Simulation summary

At the harmonic transition-state theory on optB88-vdW//rev-vdW-DF2 level, the reaction N2H4* → 2 NH2* on Ru(0001) precovered with 5.9 NH per nm² (1.02 nm² cell) (remark: the same calculation in rev-vdW-DF2 missed its lab check on clean surfaces' barriers; the layer rearranges into a lower form than its reference) shows a log10 of the reverse rate constant in s⁻¹ at 300 °C, per site at unit coverages of -4.4. According to r2SCAN+rVV10//rev-vdW-DF2, the (CH3)3CN adlayer on the Mo/Si-terminated (110) surface of tetragonal MoSi2 (surface cell area 1.25 nm²) (remark: not checked against measurements) has an adsorbate formation energy, averaged over all adsorbates at 0.8/nm², with respect to CH4(g), NH3(g) and H2(g) of 1.48 eV, an adsorbate formation energy, averaged over all adsorbates at 1.6/nm², with respect to CH4(g), NH3(g) and H2(g) of 1.61 eV, an adsorbate formation energy, averaged over all adsorbates at 2.4/nm², with respect to CH4(g), NH3(g) and H2(g) of 1.76 eV and an adsorbate formation energy, averaged over all adsorbates at 3.2/nm², with respect to CH4(g), NH3(g) and H2(g) of 1.96 eV. At the ωB97M-V//r2SCAN+rVV10 level, the reaction C6H5S* + H2 → PhSH + H* at a full inhibitor layer of benzenethiol (bound by PhSH + OH* → C6H5S* + H2O; 2.7 per nm²) on a-Al2O3 (7.2 OH/nm²) (1.11 nm² supercell) (remark: r2SCAN+rVV10 missed its lab check on layers' densities and losses; a higher saddle may lie on the way; one patch of a glass that a learned potential made; the reference surface relaxed to a lower form; the slab has a lower form) shows a ΔE‡ relative to the separated reactants of 1.39 eV. At the r2SCAN+rVV10 level, the removal of one surface atom as SiCl(g) on initially clean Si(100)-p(2×2) with buckled dimers after adsorption of 0.8 HCl molecules per nm² (1.18 nm² surface cell) (remark: not checked against measurements; an upper bound) shows a ΔE_rem (minimum over sites found, any ligands supplied by the surface) of 6.36 eV. According to scalar-relativistic MP2, an isolated K⁰–Os⁰ atom pair (lowest potential curve found, separated-atom asymptote set to zero) (remark: not checked against measurements; lacks spin-orbit coupling, which matters here) has an interaction energy ΔE_int at 1.6 Å of 8.667 eV, an interaction energy ΔE_int at 1.8 Å of 3.426 eV, an interaction energy ΔE_int at 2 Å of 1.467 eV, an interaction energy ΔE_int at 2.2 Å of 0.204 eV and an interaction energy ΔE_int at 2.4 Å of -0.532 eV. According to B2GP-PLYP-D3(BJ)//ωB97X-D3(BJ), AlF2(NH2) → AlF2 + NH2 (gas phase) (remark: not checked against measurements) has a BDE(0 K) of 4.56 eV. According to transition-state theory on ωB97M-V//r2SCAN+rVV10, the reaction OH* + Si(nBu)(OH)3 → C4H11O3Si* + H2O (Si(nBu)(OH)3 = butyltrihydroxysilane) on amorphous SiO2 with 4.1 OH per nm² (1.45 nm² cell, gas at 10 Pa) (remark: r2SCAN+rVV10 missed its lab check on sticking probabilities; one patch of a glass that a learned potential made; the adsorbed and transition states count from slightly different forms of the surface; the reference surface relaxed to a lower form; the slab has a lower form; with estimated vibrations) has a common logarithm of the net per-site reaction rate in s⁻¹ at 150 °C, competition from other reactions ignored of -3.9, a common logarithm of the net per-site reaction rate in s⁻¹ at 250 °C, competition from other reactions ignored of -3.6, a common logarithm of the net per-site reaction rate in s⁻¹ at 350 °C, competition from other reactions ignored of -3.5 and a common logarithm of the net per-site reaction rate in s⁻¹ at 450 °C, competition from other reactions ignored of -3.4. According to r2SCAN on PBEsol geometries, anti-site disordering in RhSi (P213) (long-range order parameter S = 0.75, with 1 fully ordered and 0 fully disordered) (remark: the lattice partly rebuilt itself on relaxing; not fully relaxed) has a DOS at EF of 0.30 states/(eV atom) and an energy per atom relative to the perfect crystal of 0.182 eV/atom. According to r2SCAN+rVV10, the reaction SiH2Cl2(g) → SiHCl2* + H* (dissociative adsorption; SiHCl2 goes to the Ge atom and H to the Si atom) at two neighbouring rebonded atoms at a step's foot (bare Si and bare Ge) on otherwise H-covered Si(001)-2×1 with rebonded SB steps (4.73 nm² cell) (remark: this method missed its lab check on barriers; no saddle was found; the barrier from the intact adsorbed state is unknown) has a barrier height with respect to the start of the path of 0.00 eV. At the LAK on r2SCAN geometries level, a Zn atom (with a share of the trapped electrons; neighbours O at 1.89 and 1.95 Å; nearest metal Zn at 2.56 Å; 1.77 Å from the defect) at an O vacancy holding one H (charge -1; as H on metal; the missing O was bonded to 1 In and 2 Zn; nearest metals In at 1.7 Å, Zn at 1.8 Å, Zn at 1.9 Å, Zn at 2.5 Å and Zn at 3.2 Å) in low-density a-InGaZnO4 (ρ = 5.24 g/cm³) (remark: such values missed their lab check; a learned potential made the glass; metals trap two of the electrons, and in HSE06 such forms are almost never as stable as charge +1) shows a nuclear quadrupole coupling constant C_Q of ⁶⁷Zn of 47.0 MHz and an electric field gradient asymmetry parameter of 0.33. At the B3LYP-D4/C-PCM level, the first intermediate in the aqueous cleavage of the Si-N bond of Si(NH2)2F-NHSiH3 (a cluster model of silicon nitride) by OH⁻ (1 further explicit water, etchant at 1 mol/L, associative path; at this point: adduct) shows a distance between the central Si and the leaving N of 1.765 Å, a Si–O bond distance (new bond) of 1.773 Å and a bond angle between the newly attached and departing groups of 94 deg. At the r2SCAN+rVV10 level, zinc blende GaN with Er on 50% of the cation sites (stress-free, one quasi-random Ga24Er24N48 cell) (remark: not checked against measurements) shows a cell parameter a of 4.838 Å. According to HSE06 on r2SCAN geometries, an O atom (bonded to 2 In and 2 Zn; 3.76 Å from the defect) at interstitial H (charge -1; as a hydroxyl; nearest metals Ga at 2.4 Å, In at 2.7 Å, In at 2.9 Å, Zn at 2.9 Å and In at 3.1 Å) in amorphous In-Ga-Zn oxide (In:Ga:Zn = 2:1:1) (remark: such values missed their lab check; a learned potential made the glass; the structure isn't a minimum in HSE06; it may ionize in a larger cell; metals trap two of the electrons, and in HSE06 such forms are almost never as stable as charge +1; includes a lasting rearrangement of the glass) has a NQCC C_Q for ¹⁷O of 1.83 MHz. According to ωB97X-D3(BJ), the reactant complex of the gas-phase abstraction Al(CH3)2Cl + OH → Al(CH2)(CH3)Cl + H2O (doublet) has a length of the C–H bond that is cleaved in the reaction of 1.09 Å, a Mayer bond order of the C–H bond broken in the reaction of 0.95, a r(O–H) for the bond made in the reaction of 3.11 Å and a bond order (Mayer) of the O–H bond formed on going from reactants to products of 0.00. According to PBEsol, tetragonal (P42/nmc) ZrO2 with Al on 6.25% of the cation sites and W on 3.12% of the cation sites (stress-free, one quasi-random Zr29Al2WO64 cell) (remark: not checked against measurements; the tetragonal cell is distorted, and is tetragonal only on average) has an ε∞ (mean) of 5.44. At the transition-state theory on rev-vdW-DF2//r2SCAN+rVV10 level, the reaction MoF6 → MoF5* + F* at a full inhibitor layer of acetylacetone (enol) (bound by Hacac → C5H7O2* + ½ H2; 3.4 per nm²), less one molecule per cell, on TiN (100), bare (supercell area 1.78 nm², p_gas = 10 Pa) (remark: not checked against measurements; its electronic state is in doubt; other bonds change too; the product can fall back, so it assumes a further step that takes 1 s; with estimated vibrations) shows a common logarithm of the net per-site reaction rate in s⁻¹ at 250 °C, competition from other reactions ignored of 2.8, a common logarithm of the net per-site reaction rate in s⁻¹ at 400 °C, competition from other reactions ignored of 2.4 and a common logarithm of the net per-site reaction rate in s⁻¹ at 550 °C, competition from other reactions ignored of 2.2.